[HSE06@PBE] InAlAsP [Pmn2_1], in the InGaAsP lattice: theoretical E_gap = 2.04 eV